We ran r²SCAN on PBEsol geometries on randomly distributed substitutional Co on Al sites in cubic CoAl (space group Pm$\bar{3}$m) (defect site fraction 6.1/100 overall, 12% on Al sites, spin-polarized with FM initial guess) (remark: this functional tends to overestimate metals' moments) and found that its average magnitude of the atomic magnetic moments is 0.44 μB and its max. abs. site magnetic moment is 2.18 μB. We ran LDA on PBEsol geometries on hydrogen atoms inserted at random interstitial positions in hexagonal Co (space group P6$_{3}$/mmc) (6.2 per 100 host sites, ferromagnetic initial configuration) and found that its average magnitude of the atomic magnetic moments is 1.40 μB and its max. abs. site magnetic moment is 1.57 μB.